Computed values

Task: estimate the r²SCAN result for Zr$_4$Ru$_3$PtGe$_4$ (Pm, no. 6).
Answer: calculated bandgap 0.00 eV